DFT results

wurtzite GaN alloyed with Li and Si at 2.08% and 4.17% of the cation sites, respectively, unstressed, disorder represented by a single Ga45Si2LiN48 quasirandom cell | DFT (PBEsol) (remark: the same calculation in r2SCAN+rVV10 missed its lab check) | in-plane optical dielectric constant (perpendicular to c): 5.78 | high-frequency dielectric constant parallel to the c axis: 5.97
InGaZnO4 (IGZO) (space group P2/m), Si incorporated on the Ga sublattice, net charge +1, row-wise ordering of Ga and Zn atoms | DFT (r2SCAN) (remark: such values missed their lab check) | O 1s binding energy shift relative to defect-free bulk in the initial-state approximation (single atom 1.6 Å from the defect centre): 0.48 eV | initial-state EB(defective) − EB(pristine) for O 1s, averaged over 3 atoms 1.7 Å from the defect center: 0.71 eV | O 1s binding energy shift relative to defect-free bulk in the initial-state approximation (single atom 2.6 Å from the defect centre): -0.13 eV | O 1s binding energy shift relative to defect-free bulk in the initial-state approximation (single atom 4.0 Å from the defect centre): 0.50 eV
GeAsSe (space group Pnna), interstitial Ni | r2SCAN+rVV10 with HSE06 band edges (remark: a lower state may be missing; a further charge may be stable) | lowest thermodynamically stable charge state: 0.00 e
β-Si3N4(0001) with 6.0 Cl and 6.0 NH per nm², recoil ejection of NH from the surface, kick along the outward normal to the group NH as a whole, which has 2 N-Si bonds to the surface and whose N lies 1.88 Å below the highest atom, 1.50 nm² cell at 0 K, one trajectory after a recoil of 11.86 eV | r2SCAN molecular dynamics | force pulling the NH fragment back toward the surface at 4.51 fs: 7.29 eV/Å | force pulling the NH fragment back toward the surface at 9.86 fs: 8.25 eV/Å | force pulling the NH fragment back toward the surface at 17.16 fs: 3.90 eV/Å | force pulling the NH fragment back toward the surface at 27.68 fs: 1.47 eV/Å | force pulling the NH fragment back toward the surface at 42.75 fs: 1.71 eV/Å | force pulling the NH fragment back toward the surface at 85.84 fs: -0.21 eV/Å
free pair of neutral calcium and zinc atoms, lowest state found, head-on (180° c.m. scattering), c.m. energies | scalar-relativistic CCSD(T) (remark: not checked against measurements) | minimum approach distance at an energy of 1 eV: 2.538 Å | minimum approach distance at an energy of 3 eV: 2.142 Å | minimum approach distance at an energy of 100 eV: 0.971 Å | minimum approach distance at an energy of 300 eV: 0.722 Å | minimum approach distance at an energy of 1000 eV: 0.517 Å
gas-phase reaction SiH3(NMe2) + H2O → SiH3(OH) + HNMe2 | transition-state theory on PBE0-D3(BJ) (remark: not checked against measurements; the barrier from the reactants' complex may be much higher) | decadic logarithm of the rate per molecule (s⁻¹) at T = 200 °C with 100 Pa of the co-reactant: -4.3 | decadic logarithm of the rate per molecule (s⁻¹) at T = 300 °C with 100 Pa of the co-reactant: -3.2 | decadic logarithm of the rate per molecule (s⁻¹) at T = 400 °C with 100 Pa of the co-reactant: -2.4
bare Si(100), with buckled dimers (p(2×2)), band of the Hf-N stretch of N bonded to two C and Hf (mixed with the rock of CH3 bonded to C; skeletal bend at N bonded to two C and Hf; 2 modes per cell) at the reacting site after the step Hf(NEtMe)4 → Hf(NEtMe)3* + NEtMe*, 1.2 nm² cell | DFT (PBEsol) (remark: not checked against measurements; the product may have lower forms) | out-of-plane IR intensity per cell: 6.3 km/mol
AlF2* → AlF* + F* on Mo(321) | non-spin-polarized r2SCAN+rVV10//rev-vdW-DF2 in VASP (remark: the same calculation in rev-vdW-DF2 missed its lab check; these minima needn't be the lowest) | forward barrier height from the neighbouring reactant-side minimum to the transition state: 0.051 eV | activation energy for the back reaction from the local minimum just after the saddle point: 0.079 eV
wurtzite GaN with Gd on 16.7% of the cation sites, (0001) film at -2% biaxial strain, one quasi-random Ga40Gd8N48 cell, lowest unconstrained path found for polarization reversal in 48 formula units | HSE06 on r2SCAN+rVV10 geometries (remark: not checked against measurements) | barrier height for polarization switching: 88.4 meV per formula unit
Al(110) substrate with a pseudomorphic Re coating | RPBE (remark: the same calculation in r2SCAN+rVV10 missed its lab check on wetting) | formation energy per atom of monolayer 1 relative to the unstrained bulk metal (negative = wetting): 1.14 eV | formation energy per atom of monolayer 2 relative to the unstrained bulk metal: 0.30 eV | formation energy per atom of monolayer 3 relative to the unstrained bulk metal: -0.19 eV | excess surface energy of the monolayer-covered substrate over the bare substrate, bulk-metal reference: 1.57 J m-2 | Eb per atom at 1 ML vs. free atoms (positive = bound): 5.90 eV | E_buried − E_overlayer per film atom, for the first monolayer under the top substrate layer: -1.18 eV
hydroxylated (-111) surface of monoclinic ZrO2, with 4.5 bridging OH groups per nm², reaction Ru(tmm)(CO)3 → Ru(tmm)(CO)2* + CO (Ru(tmm)(CO)3 = tricarbonyl(trimethylenemethane)ruthenium) at a full inhibitor layer of trimethoxy(propyl)silane (bound by Si(nPr)(OMe)3 + H* → SiC5H13O2* + CH4O; 2.3 per nm²), 10 Pa gas pressure, 1.33 nm² cell | transition-state theory on HSE06-D3(BJ)//r2SCAN+rVV10 (remark: not checked against measurements; from a constrained structure, not a true saddle; the final products' energy is unknown; with estimated vibrations) | log10 of the net rate per site in s⁻¹ at 150 °C, for this reaction in the absence of competing ones: -61.7 | log10 of the net rate per site in s⁻¹ at 250 °C, for this reaction in the absence of competing ones: -50.1 | log10 of the net rate per site in s⁻¹ at 350 °C, for this reaction in the absence of competing ones: -42.1
As_N at the 180° (11-20) domain wall in wurtzite AlN, armchair inversion domain boundary, charge state 0, one defect per 107 Å² of wall area | r2SCAN+rVV10 (remark: not checked against measurements) | defect–domain-wall binding energy (positive = attractive): 0.034 eV | absolute difference in defect energy between the two domains: 0.000 eV
the gas-phase dissociative ionization e⁻ + GeOCl2 → GeCl2 + O⁺ + 2 e⁻ | PBE0-D3(BJ)//ωB97X-D3(BJ) (remark: not checked against measurements) | thermochemical threshold Eth(0 K): 17.01 eV
amorphous In-Ga-Zn-O (In:Ga:Zn = 1:3:2), O atom (neighbours Zn at 1.99 Å (which has 4 O), Ga at 2.06 Å (5 O), In at 2.22 Å (5 O), In at 2.39 Å (4 O); 3.49 Å from the defect) at an O vacancy holding one H (charge 0; as H on metal; the missing O was bonded to 1 In, 1 Ga and 1 Zn; nearest metals Zn at 1.9 Å, In at 2.2 Å, Ga at 2.9 Å, Zn at 3.3 Å and Zn at 3.7 Å) | LAK on r2SCAN geometries (remark: a learned potential made the glass; this form is never the stable one in HSE06) | Ns↑ − Ns↓ in the atom's PAW sphere: 0.005 electrons | α minus β p-electron population in the atom's PAW sphere: 0.055 electrons
α-AlF3(01-12) with a single AlF3 ad-unit, reaction Al(SCH3)* + 2 F* → AlF2(SCH3)(g) at the added Al atom (originally bonded to 5 F), 1.92 nm² surface cell | rev-vdW-DF2//r2SCAN+rVV10 (remark: not checked against measurements) | E_des of the etch product: 3.01 eV
zinc blende gallium(III) arsenide (space group F-43m), H–vacancy complex (H_i–v_Ga), charge 0, spin 1, about Cs symmetry, nucleus: Ga with 4 As at 2.45 to 2.47 Å, 2.45 Å from the atom with the most spin, mean of 2 alike | r2SCAN on HSE06 geometries (remark: the ground state is unsure; rough, as it's sensitive to the k-mesh; the isotropic part lacks core polarization; in a test radical the isotropic part was over 25% off the all-electron value) | A_iso(⁶⁹Ga): -14.4 MHz | Ga-69 dipolar hyperfine constant A_dip (A∥ = A_iso + 2A_dip): 3.12 MHz